Simulation summary

According to r2SCAN meta-GGA, lanthanum lutetium sulfide (La3LuS4) (space group Cmmm, #65) has a volume per atom of 24 Å³/atom. According to HSE06 hybrid DFT, InAl5As3Sb3 (space group P3m1, #156) ((11-20) plane strained biaxially by -1.5%) has a volume per atom of 26 Å³/atom. At the r2SCAN meta-GGA level, NaRuF6 (space group R-3) (-1% biaxial strain in the (0001) plane) shows a volume per atom of 14 Å³/atom. At the vdW-DF3-opt2 level, MgBeGe2P4 (space group I-4, #82) ((001) plane strained biaxially by -1.2%) shows a volume per atom of 19 Å³/atom. According to GGA-PBEsol, yttrium scandium fluoride (YScF6) (space group Fm-3m, #225) has a volume per atom of 18 Å³/atom. At the PET-MAD-S 1.6 (machine-learned potential) level, Tl2PbBr2I2 (space group C2/m, #12) shows a volume per atom of 39 Å³/atom. At the GGA-PBEsol level, NbTi3C2N2 (space group I4/mmm, #139) shows a volume per atom of 10 Å³/atom. According to DFT-LDA, intermetallic LiBaGaBi2 (space group I-4m2, #119) has a volume per atom of 28 Å³/atom. At the MS-PBEl level, Ga3NAs2 (space group I-4m2, #119) ((001) plane strained biaxially by +0.5%) shows a volume per atom of 19 Å³/atom. At the r2SCAN meta-GGA level, Ba2IrCu (space group R3m) shows a volume per atom of 35 Å³/atom. According to DFT-LDA, Na2BaS2 (space group P-3m1) has a volume per atom of 25 Å³/atom. According to r2SCAN meta-GGA, intermetallic VCuAl (space group P4/nmm, #129) has a volume per atom of 13 Å³/atom. According to optPBE-vdW, lanthanum gold arsenide (LaAuAs) (space group P6_3/mmc, #194) has a volume per atom of 24 Å³/atom. According to AM05, intermetallic TiNbMoIr (space group F-43m, #216) has a volume per atom of 15 Å³/atom. According to r2SCAN meta-GGA, Li2In2S3Se (space group C2, #5) has a volume per atom of 24 Å³/atom. At the rVV10 level, vanadium platinum telluride (VPtTe4) (space group P-3m1, #164) shows a volume per atom of 27 Å³/atom. According to r2SCAN+D3(BJ)-ATM, Cu2ZnIn2Se3S2 (space group Cm, #8) has a volume per atom of 23 Å³/atom. According to HSE06 hybrid DFT, ordered Si0.4375Ge0.5625 (space group P3m1, #156) (uniaxial [0001] strain of +2.4%) has a volume per atom of 22 Å³/atom. At the N12 level, InAl2AsPSb (space group C2) shows a volume per atom of 25 Å³/atom. According to PBEsol+D3(BJ), Ba2MgInZn2Ga4 (space group C222) has a volume per atom of 22 Å³/atom. According to SOGGA, TiFeIrGa (space group F-43m) has a volume per atom of 13 Å³/atom. At the r2SCAN+SOC level, intermetallic Mo3Cu2 (space group I4/mmm, #139) shows a volume per atom of 14 Å³/atom. According to HSE06+D3, CaMgAsCl (space group R-3m, #166) (at 3 GPa) has a volume per atom of 23 Å³/atom. At the r2SCAN meta-GGA level, intermetallic Nb2Os3Sn2 (space group R3m, #160) shows a volume per atom of 18 Å³/atom.